Mo₅Si₃ (I4/mcm) (W5Si3-type structure) was studied in PBEsol, where its a-axis length equals 9.608 angstrom and its lattice constant c equals 4.872 angstrom. Measurements on it find a = 9.643, c = 4.91 Å (D8m).

Within r²SCAN+rVV10, Ca/O co-doped Al₀.₇₅Sc₀.₂₅N (4.17% Ca on metal sites, 4.17% O on anion sites) constrained to the flat-layered hexagonal geometry (stress-free, one quasi-random Al34Sc12Ca2N46O2 cell) (remark: not checked against measurements) is found to have an a-axis lattice parameter of 3.409 angstrom and a c of 4.317 angstrom.

rock salt ZnO with La on 8.33% of the cation sites and compensating vacancies on 4.17% of the cation sites (stress-free, one quasi-random Zn42La4O48 cell) was studied in LDA (remark: not checked against measurements), where its a-axis lattice parameter equals 4.315 angstrom.

Zr (P6₃/mmc) was studied in r2SCAN, where its a-axis length equals 3.246 angstrom and its lattice constant c equals 5.153 angstrom.

Within RPBE, PtAl2 (Fm-3m) (fluorite-type structure, under a constant hydrostatic tension of 2 GPa) is found to have an a-axis length of 6.010 angstrom. In the lab, PtAl2 (cubic, Fm-3m) at ambient pressure shows a = 5.922 Å.

TiO₂:Ga,Sb (rutile, 1 Ga_Ti + 1 Sb_Ti in 16 f.u.) (lowest arrangement found, stress-free, space group Fmm2, the ideal rutile cell's axes a ≤ b) was studied in PBEsol (remark: not checked against measurements; its symmetry isn't settled), where its cell length a equals 4.600 angstrom, its lattice parameter b equals 4.600 angstrom, its lattice constant c equals 2.953 angstrom, its volume per f.u. equals 31.23 Å^3 and its maximum lattice angle deviation from 90° equals 0.1 °.

Li/Nb co-doped rocksalt GaN with 4.17% Li and 4.17% Nb on the cation sites (stress-free, one quasi-random Ga44Li2Nb2N48 cell) was studied in PBEsol (remark: not checked against measurements), where its a-axis lattice parameter equals 4.236 angstrom.

the perovskite phase of NaTaO₃ ((111) film at 0% biaxial strain, space group Pnma, pseudocubic axes a ≤ b ≤ c) was studied in PBEsol (remark: not checked against measurements; functionals give different space groups), where its cell length a equals 3.882 angstrom, its lattice parameter b equals 3.882 angstrom, its lattice constant c equals 3.899 angstrom, its volume per f.u. equals 58.76 Å^3, its average inter-octahedral bond angle at the shared anions equals 157.9 ° and its maximum lattice angle deviation from 90° equals 0.2 °.

zinc blende Al0.67Sc0.33N with As on 2.08% of the anion sites (stress-free, one quasi-random Al32Sc16N47As cell) was studied in PBEsol (remark: not checked against measurements), where its a-axis lattice parameter equals 4.557 angstrom.

Within LDA, Ruddlesden-Popper Sr5Ti4O13 with 2 Pb for Sr in 2 formula units (lowest arrangement found, stress-free, space group P-1, the ideal Ruddlesden-Popper cell's axes a ≤ b) (remark: not checked against measurements) is found to have a cell length a of 3.847 angstrom, a lattice parameter b of 3.865 angstrom, a lattice constant c of 35.698 angstrom, a volume per f.u. of 265.30 Å^3, an average inter-octahedral bond angle at the shared anions of 170.9 ° and a maximum lattice angle deviation from 90° of 1.2 °.

anatase-phase TiO₂ in which 1 Y and 1 Sb replace Ti atoms in a cell of 16 formula units (lowest arrangement found, stress-free, space group C2, the ideal anatase cell's axes a ≤ b) was studied in LDA (remark: not checked against measurements), where its cell length a equals 3.774 angstrom, its lattice parameter b equals 3.774 angstrom, its lattice constant c equals 9.671 angstrom, its volume per f.u. equals 34.43 Å^3 and its maximum lattice angle deviation from 90° equals 0.1 °.

polar orthorhombic (Pca21) Hf0.25Zr0.75O2 with Ba on 3.12% of the cation sites and compensating vacancies on 1.56% of the O sites (stress-free, one quasi-random Zr24Hf7BaO63 cell) was studied in r²SCAN+rVV10 (remark: not checked against measurements), where its a-axis lattice parameter equals 5.282 angstrom, its lattice constant b equals 5.052 angstrom and its c equals 5.101 angstrom.

Within r²SCAN+rVV10, layered hexagonal (held flat) Al0.67Sc0.33N with Si on 8.33% of the cation sites and C on 8.33% of the anion sites (stress-free, one quasi-random Al28Sc16Si4C4N44 cell) (remark: not checked against measurements) is found to have an a-axis lattice parameter of 3.413 angstrom and a c of 4.329 angstrom.

Within PBEsol, (Zn, Ge) co-doped layered hexagonal GaN with 4.17% Zn and 4.17% Ge on the cation sites, layers held flat (stress-free, one quasi-random Ga44Zn2Ge2N48 cell) (remark: not checked against measurements) is found to have an a-axis lattice parameter of 3.306 angstrom and a c of 4.729 angstrom.